DFT results

| crystal | space group | system | theory | remark | result | expt. |
|---|---|---|---|---|---|---|
| WS2 | - | sheet | PBEsol | - | a 3.146 Å; ⟨dNN⟩ 2.399 Å; out-of-plane distance between the outermost atoms 3.136 Å | - |
| trigonal ordered YIn0.5Ga1.5N3 | P31m | -3% biaxial strain in the (0001) plane | PBEsol | - | volume 13.7 Å^3/atom | - |
| orthorhombic In6P5As | C222 | -2.4% biaxial strain in the (001) plane | r2SCAN | - | a 5.797 Å; b lattice parameter 17.38 Å; lattice constant c 6.091 Å; ρ_calc 4.972 g/cc; ⟨dNN⟩ 2.545 Å; minimum first-shell coordination distance d_min of In 2.539 Å | - |
| monoclinic HfTi2NiSi4 | Pm | +0.75% biaxial strain in the (100) plane | PBEsol | - | volume 14.9 Å^3/atom | - |
| orthorhombic ZrWSi2 | Pmmm | at 3 GPa | PBE | - | volume 15.9 Å^3/atom | - |
| monoclinic BeZn3Te4 | Cm | +3% uniaxial strain along [001] | MACE-MPA-0 (machine-learned potential) | - | strain energy per atom 4.862 meV/atom; σ (uniaxial, tension positive) 1.868 GPa | - |
| orthorhombic WMo2ReS8 | Pmm2 | +1% uniaxial strain along [100] | r²SCAN+D3(BJ) | - | volume 17.9 Å^3/atom | - |
| hexagonal ZrSiC2 | P63mc | - | TPSS | doubtful: it includes the strain energy of another functional's geometry | formation energy from the elements -0.09 eV/atom | - |
| trigonal YLiOTe | P3m1 | - | PBEsol | doubtful: the gap is so narrow that the bands may be crossed or inverted | computed direct band gap 0.500 eV | - |
| monoclinic Fe3PtNi2 | C2/m | +2% biaxial strain in the (001) plane | EAM (force field) | - | strain energy per atom 2.207 meV/atom; average in-plane stress (σxx + σyy)/2 (tensile > 0) 0.021 GPa | - |
| hexagonal tantalum carbide (TaC) | P63/mmc | - | r2SCAN | - | ρ_calc 12.23 g/cc; ⟨dNN⟩ 2.143 Å; a 3.713 Å; lattice constant c 4.389 Å; average of the 4 shortest interatomic distances from the C site 2.156 Å | TaC (rock-salt (B1), Fm-3m): density = 14.53 g/cm³ (X-ray diffraction) |
| monoclinic TiCu | C2/m | - | SevenNet-0 (machine-learned potential) | without LO-TO splitting | top zone-centre optical mode 254 cm⁻¹ | - |
| hexagonal DyFeCo4 | P-6m2 | - | PET-OMat-S (machine-learned potential) | - | single-crystal elastic constant C44 56.43 GPa; Voigt-Reuss-Hill Poisson ratio ν_VRH 0.307; speed of sound (longitudinal, polycrystalline) 4.831 km/s; S-wave velocity of the polycrystalline material 2.551 km/s; elastic Debye temperature θD 353.4 K | - |
| ZrTiH2 | Pm | +1.5% biaxial strain in the (001) plane, other dimensions held | PET-MAD-S 1.6 (machine-learned potential) | - | strain energy per atom 3.873 meV/atom; average in-plane stress (σxx + σyy)/2 (tensile > 0) 3.496 GPa | - |
| WMo3Te8 | Imm2 | - | HSE06 | - | computed direct band gap 1.304 eV | - |
| RuNi3Si8 | P4/mmm | - | GFN1-xTB (tight binding) | without LO-TO splitting | top zone-centre optical mode 294 cm⁻¹ | - |